We ran r2SCAN+rVV10 on a Mn(Cd) center in wurtzite cadmium selenide (P6_3mc) and found that its Bader charge of the Mn atom (defect charge 0) is 1.14 e.